thermal ALD of HfN on Hf/N-terminated HfN(100) from Hf(N(CH3)2)4, then (CH3)2NNH2 (doses: 10 Pa for 2 s then 100 Pa for 10 s, with 5 s purges) was studied in a mean-field microkinetic model on RPBE//rev-vdW-DF2 (worse than guessing on published processes) (remark: this model missed its lab check; the model lacks some of a nitride's states, so a lack of growth may be false; growth from the precursor alone may be false; the model has no sink for the precursor's carbon, so any that stays limits growth; saturation is unsure, as dense layers rebuild the surface; no growth of HfN; that may be false, as this functional puts deposition too far uphill), where its net growth per cycle (GPC) of Hf at 400 °C equals 0.00 atoms/nm² and its net growth per cycle (GPC) of N at 400 °C equals 0.00 atoms/nm². thermal ALD of HfSi on Si-terminated HfSi(210) (axes b < c < a) from Hf(CH3)2Cp2, then Si2Cl6, then H2 (doses: 10 Pa for 2 s then 100 Pa for 10 s then 100 Pa for 10 s, with 5 s purges) was studied in a mean-field microkinetic model on optB88-vdW//rev-vdW-DF2 (worse than guessing on published processes) (remark: this model missed its lab check; the model has no sink for the precursor's carbon, so any that stays limits growth; some by-products' volatility is assumed; no growth of HfSi, with solid HfC favoured; that may be false, as this functional puts deposition too far uphill), where its net growth per cycle (GPC) of Hf at 100 °C equals 0.00 atoms/nm², its net growth per cycle (GPC) of Si at 100 °C equals -0.0085 atoms/nm², its net growth per cycle (GPC) of Hf at 200 °C equals 0.00 atoms/nm², its net growth per cycle (GPC) of Si at 200 °C equals 0.00 atoms/nm², its net growth per cycle (GPC) of Hf at 300 °C equals 0.00 atoms/nm² and its net growth per cycle (GPC) of Si at 300 °C equals 0.00 atoms/nm².